With DFT (LDA), we obtain for TiMoSi (I41md) (remark: doubtful) a density of electronic states g(E) within roughly 0.2 eV on either side of the Fermi level of 0.676 states/eV per atom.